Simulation summary

the rubidium potassium telluride RbKTe [#129] was studied in SevenNet-0 (machine-learned potential), where its volume equals 45.8 Å³ per atom.
the yttrium tungsten nitride YWN3 [#6] was studied in rev-vdW-DF2, where its volume equals 15.1 Å³ per atom.
AuAsTe4 [C2/m] (at 6 GPa) was studied in r2SCAN+SOC, where its volume equals 25.0 Å³ per atom.
MoCoRh5Ga [Pmmm] was studied in PET-OMat-S (machine-learned potential), where its volume equals 13.8 Å³ per atom.
Within r²SCAN, BePbGe2P4 [I-4] is found to have a volume of 21.5 Å³ per atom.
Within GGA-PBEsol, intermetallic MoTi2Al [#225] is found to have a volume of 15.5 Å³ per atom.
Within SCAN+rVV10, SiGe [P63mc] is found to have a volume of 21.0 Å³ per atom.
Ba2BiTaO6 [R-3] (-1% biaxial strain in the (10-10) plane) was studied in PET-OMat-S (machine-learned potential), where its volume equals 16.1 Å³ per atom.
Ta3NbRe2 [P4/mmm] was studied in r2SCAN+rVV10, where its volume equals 16.6 Å³ per atom.
SbN [C2/m] was studied in r2SCAN+D3(BJ), where its volume equals 30.2 Å³ per atom.
LaAgCdSb2 [P3m1] was studied in r²SCAN, where its volume equals 28.8 Å³ per atom.
Pt3SeS5 [#146] was studied in SCAN+rVV10, where its volume equals 19.1 Å³ per atom.
intermetallic Ag2AuSn2 [#156] (3 GPa) was studied in GGA-PBEsol, where its volume equals 20.7 Å³ per atom.
MgZnSeTe [#160] (biaxially strained by +1.6% in the (0001) plane) was studied in SevenNet-l3i5 (machine-learned potential), where its volume equals 29.0 Å³ per atom.
Within HSE, intermetallic YCu3Zn2 [#65] is found to have a volume of 15.9 Å³ per atom.
lithium borocarbide (LiBC) [#187] was studied in r²SCAN, where its volume equals 7.6 Å³ per atom.